Computed values

| formula | symmetry | case | functional | computed maximum bandgap in the neighbourhood of the Fermi energy [eV] | computed energy gap between occupied and unoccupied states [eV] |
|---|---|---|---|---|---|
| yttrium gallium aluminum nitride (YGaAl2N4) | Pm | neutral nitrogen-site vacancy (next to 3 Al), supercell size: 32 atoms | DFT-PBEsol | 1.125 | 0.221 |
| Zn4Cd2S3Se3 | Pm | neutral sulfur-site vacancy (site 2 of 3), supercell size: 24 atoms | HISS | 2.217 | 2.217 |
| WMo2Te6 | P-6m2 | neutral Te vacancy (site 2 of 3), 36-atom cell | LC-ωPBE | 4.782 | 4.782 |
| pyroxene-type GaBiO3 | - | aluminum at the gallium position, doped with 25% aluminum | DD-PBE0 | 3.703 | 3.703 |